## OH-terminated amorphous SiO$_{2}$ (4.1 OH nm⁻²), band of the O-H stretch of hydrogen-bonded OH bonded to Si (the lower in wavenumber of 2 such; one mode per cell) at the reacting site before the step O-H* + SiH3(NiPr2) → O-SiH3* + HNiPr2, 1.5 nm² surface cell
DFT-PBEsol results
remark: such values missed their lab check in r2SCAN+rVV10; one small patch, and a learned potential made the glass
harmonic vibrational wavenumber ν̃: 3269 cm^-1